Computed values

HSE gives Sr3InO (space group Pm-3m) a DOS near E_F (about ±0.2 eV) of 0.673 states/eV per atom.
r²SCAN predicts that AuMgCu2 (space group P4/mmm) has a bulk resistivity at room temperature of 4.2 μΩ cm.
HSE predicts that HfZr2SiO8 (space group I-42m) (under 10 GPa) has a volume per atom of 10.2 Å3/atom.
r²SCAN gives inverse perovskite Sr3SnO (-2.4% isotropic strain within the (001) plane) a mass per unit volume of 5.021 g/cm³, an average distance from each atom to its closest neighbor of 2.738 Å, a shortest Sn nearest-neighbour distance of 3.552 Å, a longest Sn–X distance (X = first-shell neighbor) of 3.619 Å and a strain along the (001) plane normal of 1.243 %. When unstrained Sr3SnO (perovskite type, Pm-3m) is measured, the density is 4.78 g/cm³.
r²SCAN gives NaInO2 (sodium indate) (space group I-42d) a mass per unit volume of 4.566 g/cm³, an average distance from each atom to its closest neighbor of 2.129 Å, an a of 5.452 Å and an average of the 4 shortest interatomic distances from the In site of 2.063 Å.
LDA predicts that KAgC2 (space group P4/mmm) ((110) in-plane biaxial strain of -2.25%, no out-of-plane cell relaxation) has a calculated band gap of 1.91 eV.
HISS predicts that NiAu3In2 (space group P-3m1) has a volume per atom of 17.4 Å3/atom.
rMS-RPBEl gives Sr2PtO4 (space group Cmmm) a formation energy per atom of -1.73 eV/atom.
r²SCAN gives Ta2W2Ru (space group C2/m) a volume per atom of 16.2 Å3/atom.
rVV10 predicts that BaPbI (space group R-3m) (+2% uniaxial deformation along [11-20]) (remark: without LO-TO splitting) has a highest phonon wavenumber at q = 0 (without LO–TO splitting) of 112 1/cm.
r²SCAN gives Ag2Cu3Al3 (space group R32) a volume per atom of 14.3 Å3/atom.
BLYP predicts that AgZnVSO3 (space group P1) has a hole conductivity effective mass (directional harmonic mean) of 1.494 m_0.